First-principles data

We ran GGA-PBEsol on Ru6Al4SiGe (C2/m) and found that its volume per atom is 13.0 Å3/atom.
When the (11$\bar{2}$0) face of rhombohedral Ba$_{2}$SeTe (R$\bar{3}$m) (9.5 Å film) is calculated with r²SCAN, the surface energy σ is 0.58 J/m^2.
When Ti3Cu4Si2 (P-62m) is calculated with r²SCAN, the lattice parameter along the a axis is 6.061 Å, the c lattice constant is 3.819 Å, the density is 6.203 g/cm^3, the average nearest-neighbor distance ⟨d$_{NN}$⟩ is 2.405 Å and the min. internuclear distance is 2.324 Å.
When a neutral vacancy on the Ag sublattice in tetragonal Au$_{9}$Ag$_{2}$Sn intermetallic (P4/mmm) (24-atom cell, from the pure elements) is calculated with MACE-MPA-0 (machine-learned potential), the formation enthalpy is 0.60 eV.
When orthorhombic mercury sulfide (HgS) (Pmn2$_{1}$) is calculated with r²SCAN, the calculated band gap E$_{g}$ is 0.86 eV. In experiments on HgS (α (trigonal)), the band gap is 2.0 eV.
We ran SOGGA on tetragonal magnesium cerium silicide (Mg$_{2}$CeSi$_{2}$) (P4/mmm) and found that its maximum site-projected spin moment is 0.393 μ_B.
We ran HSE on a neutral vacancy on the Se sublattice (3-fold site) in tetragonal cobalt selenide (Co$_{5}$Se$_{8}$) (I$\bar{4}$m2) (26-atom cell) and found that its density of electronic states g(E) within roughly 0.4 eV on either side of the Fermi level is 0.272 states/eV per atom.
When the (010) face of monoclinic PdPtTe$_{2}$Se$_{2}$ (P2$_{1}$/c) (6.5 Å film) is calculated with HSE, the ionization potential is 5.62 eV.